Computed values

Task: estimate the r2SCAN+rVV10 result for the band of the scissor of SiH2 bonded to Cl and O (one mode per cell) at the reacting site after the step O-SiMe3* + SiH2Cl2 → O-SiH2Cl* + SiMe3Cl (earlier: SiMe3(NMe2) binds at O-H and loses NMe2 as HNMe2) on hydroxylated α-cristobalite SiO2(101) (single silanols, 4.9 OH/nm²) (in-plane cell area of 1.6 nm²) (remark: such values missed their lab check in r2SCAN+rVV10; the product may have lower forms).
Answer: harmonic wavenumber 986 cm-1